Simulation summary

| Formula | Case | Method | Remark | Result |
|---|---|---|---|---|
| diamond cubic elemental silicon | substitutional Pd, charge +1, spin 1/2, about C3v symmetry, nucleus: Si with 3 Si at 2.34 Å and 1 Pd at 2.40 Å, with the most spin | PBEsol on HSE06 geometries | - | net spin within the atom's Voronoi cell 0.218 electrons |
| amorphous Si3N4 with 4.3 NH2 and 4.3 NH per nm² | reaction NH2* + aniline → NHPh* + NH3 (surface group's replacement), 1.16 nm² cell | transition-state theory on r2SCAN+rVV10 | not checked against measurements; a lower path may exist; its edge-sharing tetrahedra may be unusually reactive; one patch of a glass that a learned potential made | log_10 k(100 °C) for barrier crossing by the adsorbed reactant (k in s⁻¹) -11.2; log_10 k(200 °C) for barrier crossing by the adsorbed reactant (k in s⁻¹) -6.1; log_10 k(300 °C) for barrier crossing by the adsorbed reactant (k in s⁻¹) -2.8; log_10 k(400 °C) for barrier crossing by the adsorbed reactant (k in s⁻¹) -0.5 |